* Bi3InMo2O12 (C2/c, #15), absolute temperature 600 K: r²SCAN third-order anharmonic force in classically sampled thermal configurations as a percent of the harmonic force 20, 4ph percentage of the scattering rate of heat-carrying modes 18, percentage contribution of tunneling to thermal conductivity 55
* Sc2WO6 (P42/mnm), at 600 K: r²SCAN third-order anharmonic force in classically sampled thermal configurations as a percent of the harmonic force 21, 4ph percentage of the scattering rate of heat-carrying modes 13, percentage contribution of tunneling to thermal conductivity 18
* V2MoF8 (C2/m, #12), absolute temperature 300 K: r2SCAN+U third-order anharmonic force in classically sampled thermal configurations as a percent of the harmonic force 20, 4ph percentage of the scattering rate of heat-carrying modes 9, percentage contribution of tunneling to thermal conductivity 8
* CoMnWO6 (P-31c), at 300 K: r2SCAN+U third-order anharmonic force in classically sampled thermal configurations as a percent of the harmonic force 14, 4ph percentage of the scattering rate of heat-carrying modes 5, percentage contribution of tunneling to thermal conductivity 5
* CuCoGaF6 (P-31c), at 300 K: r2SCAN+U third-order anharmonic force in classically sampled thermal configurations as a percent of the harmonic force 21, 4ph percentage of the scattering rate of heat-carrying modes 20, percentage contribution of tunneling to thermal conductivity 32
* KYSiS4 (P21, #4), absolute temperature 600 K: r²SCAN third-order anharmonic force in classically sampled thermal configurations as a percent of the harmonic force 24, 4ph percentage of the scattering rate of heat-carrying modes 18, percentage contribution of tunneling to thermal conductivity 32
* GdTa7O19 (P-6c2), at 300 K: r²SCAN third-order anharmonic force in classically sampled thermal configurations as a percent of the harmonic force 12, 4ph percentage of the scattering rate of heat-carrying modes 16, percentage contribution of tunneling to thermal conductivity 31
* MgZnO2 (Pna21), at 300 K: r²SCAN third-order anharmonic force in classically sampled thermal configurations as a percent of the harmonic force 20, 4ph percentage of the scattering rate of heat-carrying modes 5, percentage contribution of tunneling to thermal conductivity 1
* Zr(AsO4)F (C2/m), at 300 K: r²SCAN third-order anharmonic force in classically sampled thermal configurations as a percent of the harmonic force 14, 4ph percentage of the scattering rate of heat-carrying modes 14, percentage contribution of tunneling to thermal conductivity 10
* 2H-moly disulfide, absolute temperature 600 K: r2SCAN+rVV10 third-order anharmonic force in classically sampled thermal configurations as a percent of the harmonic force 16, 4ph percentage of the scattering rate of heat-carrying modes 5, percentage contribution of tunneling to thermal conductivity 0.00
* CdUO4 (cadmium monouranate) (Cmmm, #65), absolute temperature 600 K: r²SCAN third-order anharmonic force in classically sampled thermal configurations as a percent of the harmonic force 21, 4ph percentage of the scattering rate of heat-carrying modes 16, percentage contribution of tunneling to thermal conductivity 10
* KBaFeO3 (Cmce, #64), absolute temperature 300 K: r2SCAN+U third-order anharmonic force in classically sampled thermal configurations as a percent of the harmonic force 21, 4ph percentage of the scattering rate of heat-carrying modes 26, percentage contribution of tunneling to thermal conductivity 36
* AgGaSiSe4 (I-4), at 600 K: r2SCAN+rVV10 third-order anharmonic force in classically sampled thermal configurations as a percent of the harmonic force 26, 4ph percentage of the scattering rate of heat-carrying modes 27, percentage contribution of tunneling to thermal conductivity 14
* HoWB4 (Pbam, #55), absolute temperature 600 K: r²SCAN third-order anharmonic force in classically sampled thermal configurations as a percent of the harmonic force 16, 4ph percentage of the scattering rate of heat-carrying modes 4, percentage contribution of tunneling to thermal conductivity 3
* CoAuF6 (P-1), at 300 K: r2SCAN+U+rVV10 third-order anharmonic force in classically sampled thermal configurations as a percent of the harmonic force 18, 4ph percentage of the scattering rate of heat-carrying modes 20, percentage contribution of tunneling to thermal conductivity 9
* PdAuTeO6 (C2/c, #15), absolute temperature 600 K: r²SCAN third-order anharmonic force in classically sampled thermal configurations as a percent of the harmonic force 21, 4ph percentage of the scattering rate of heat-carrying modes 8, percentage contribution of tunneling to thermal conductivity 7